Calculated properties

r2SCAN+D3(BJ) predicts that Co on the Ni site in CdI2-type nickel dioxide (substituted fraction x = 1/18) has a length of lattice vector a of 2.775 Å, a c-axis length of 4.389 Å, an avg. dopant–NN distance (6 neighbors) of 1.857 Å and a per-atom volume change ΔV/V0 of 0.013 %. hybrid DFT (HSE06) gives As on the S site in BaLi2SiSSe3 (Cm) (substituted fraction x = 1/8) a length of lattice vector a of 8.354 Å, a lattice constant b of 9.742 Å, a c-axis length of 6.337 Å, a mean dopant–nearest-neighbour distance of 2.298 Å and a per-atom volume change ΔV/V0 of 0.629 %. DFT-PBEsol predicts that Ge on the C site (next to 3 Cr and 3 Ti) in Cr3TiC2Si2 (P3m1) (substituted fraction x = 1/8) has a length of lattice vector a of 2.961 Å, a c-axis length of 11.88 Å, an avg. dopant–NN distance (6 neighbors) of 2.294 Å and a per-atom volume change ΔV/V0 of 4.096 %. DFT (r2SCAN) predicts that Zn on the Cd site in CdCu2GeS2Te2 (C2) (substituted fraction x = 1/4) has a length of lattice vector a of 12.52 Å, a lattice constant b of 5.787 Å, a c-axis length of 5.791 Å, an avg. dopant–NN distance (4 neighbors) of 2.550 Å and a per-atom volume change ΔV/V0 of -1.425 %. DFT (r2SCAN) predicts that Mg substituting for Bi in Li2YBiTe4 (P2/m) (1 in 4) has a length of lattice vector a of 7.484 Å, a lattice constant b of 4.325 Å, a c-axis length of 7.594 Å, an avg. dopant–NN distance (6 neighbors) of 3.024 Å and a per-atom volume change ΔV/V0 of -1.941 %. DFT (r2SCAN) gives Zn8SSe7 (P1) a length of lattice vector a of 6.885 Å, a lattice constant b of 7.645 Å and a c-axis length of 7.645 Å. DFT-PBEsol gives Al4In2As3Sb3 (P3m1) a length of lattice vector a of 4.273 Å and a c-axis length of 21.01 Å. DFT (r2SCAN) gives Sb on the N site in indium nitride (InN) (substituted fraction x = 1/18) a length of lattice vector a of 3.601 Å, a c-axis length of 5.833 Å, an avg. dopant–NN distance (4 neighbors) of 2.624 Å and a per-atom volume change ΔV/V0 of 5.026 %. DFT (r2SCAN) gives La on the Ba site (site 2 of 2) in nine-layer rhombohedral barium ruthenate (substituted fraction x = 1/6) a length of lattice vector a of 5.730 Å, a c-axis length of 21.51 Å, an avg. dopant–NN distance (12 neighbors) of 2.878 Å and a per-atom volume change ΔV/V0 of -0.965 %. DFT-PBEsol predicts that Cl on the O site (site 3 of 4) in β-gadolinium molybdate (P-42_1m) (substituted fraction x = 1/24) has a length of lattice vector a of 7.431 Å, a c-axis length of 10.61 Å, a mean dopant–nearest-neighbour distance of 2.302 Å and a per-atom volume change ΔV/V0 of 0.250 %. Experiment gives MgB2 (P6/mmm) a = 3.086, c = 3.524 Å (hexagonal). DFT (r2SCAN) gives AlB2-type magnesium diboride a length of lattice vector a of 3.069 Å and a c-axis length of 3.510 Å. DFT (r2SCAN) gives ordered In0.6Ga0.4P (I-4m2) a length of lattice vector a of 4.037 Å and a c-axis length of 28.76 Å. DFT (r2SCAN) gives Rh3Mn2Mg (P4/mmm) a length of lattice vector a of 3.046 Å and a c-axis length of 9.137 Å. hybrid DFT (HSE06) predicts that Mn on the Si site in β-NaFeO2-type magnesium silicon nitride (substituted fraction x = 1/8) has a length of lattice vector a of 5.322 Å, a lattice constant b of 6.473 Å, a c-axis length of 4.976 Å, an avg. dopant–NN distance (4 neighbors) of 1.849 Å and a per-atom volume change ΔV/V0 of 1.351 %. DFT (r2SCAN) gives Ru2Ni (Cmcm) a length of lattice vector a of 7.912 Å, a lattice constant b of 4.506 Å and a c-axis length of 4.211 Å. DFT (r2SCAN) predicts that Nb3Cu2 (I4/mmm) has a length of lattice vector a of 3.283 Å and a c-axis length of 14.52 Å. DFT (r2SCAN) predicts that Hf2WIrO8 (Cmm2) has a length of lattice vector a of 6.785 Å, a lattice constant b of 6.806 Å and a c-axis length of 6.150 Å. r2SCAN+rVV10 gives a substitutional Be atom (site 1 of 2) in graphite (carbon) (P6_3/mmc) (substituted fraction x = 1/48) (remark: doubtful: the cell's symmetry or starting geometry may have kept it from a lower structure) a length of lattice vector a of 2.475 Å, a c-axis length of 6.690 Å, an avg. dopant–NN distance (3 neighbors) of 1.576 Å and a per-atom volume change ΔV/V0 of 2.536 %. DFT (r2SCAN) gives Zn on the Ga site (site 1 of 2) in Al2Ga3ScN6 (P-4m2) (substituted fraction x = 1/12) a length of lattice vector a of 3.191 Å, a c-axis length of 13.61 Å, an avg. dopant–NN distance (4 neighbors) of 2.024 Å and a per-atom volume change ΔV/V0 of 0.214 %. DFT-PBEsol predicts that As substituting for S in CrAg3S4 (I-42m) (1 in 16) has a length of lattice vector a of 5.572 Å, a c-axis length of 10.78 Å, a mean dopant–nearest-neighbour distance of 2.212 Å and a per-atom volume change ΔV/V0 of 0.571 %. r2SCAN+D3(BJ) predicts that InSbTe3 (P2/m) has a length of lattice vector a of 7.354 Å, a lattice constant b of 4.248 Å, a c-axis length of 10.50 Å, a crystal density of 6.449 g/cm3, a mean nearest-neighbor separation of 2.968 Å and an angle between the a and c axes of the conventional cell of 103.5 deg. r2SCAN+D3(BJ) predicts that ordered In0.25Ga0.75Se (Pmm2) has a length of lattice vector a of 3.818 Å, a lattice constant b of 16.35 Å and a c-axis length of 6.635 Å. DFT (r2SCAN) predicts that RuCu2Al3 (P4/mmm) has a length of lattice vector a of 3.011 Å and a c-axis length of 8.660 Å. DFT-PBEsol predicts that Mo on the Ta site in Co3Ta (I4/mmm) (x_Mo = 12.5%) has a length of lattice vector a of 3.595 Å, a c-axis length of 7.237 Å, an avg. dopant–NN distance (12 neighbors) of 2.518 Å and a per-atom volume change ΔV/V0 of -0.639 %.